Compound, System, Method, Remark, Core-level C 1s binding-energy shift (relative to C bonded to 3 H and C in gaseous Si(OEt)4) [eV]
amorphous SiO2 surface at a coverage of 4.1 Si-CH3 groups per nm², "C atom (in a molecule with no bond to the surface; bonded to 3 H and C; one of 4 alike) of intact adsorbed Si(OEt)4, coverage 0.69 per nm²", PBEsol ΔSCF on r2SCAN+rVV10 geometries, "not checked against measurements; one small patch, and a learned potential made the glass", -1.17